Within DFT-PBEsol, BiCuSeO (P4/nmm, tetragonal) (under an applied pressure of 7.5 GPa) (remark: without LO-TO splitting) is found to have a maximum zone-center phonon frequency (no LO-TO splitting) of 448 cm^-1.